Calculated properties

Ti(OMe)4 adsorbed on α-cristobalite SiO2(101) with 4.9 single silanols per nm², coverage 0.61 per nm², intact / HSE06-D3//r2SCAN+rVV10 (remark: the same calculation in r2SCAN+rVV10 missed its lab check; counts from the monomer, though the vapour can be largely dimers) / E$_{ad}$ (negative values indicate attraction to the surface): -1.24 eV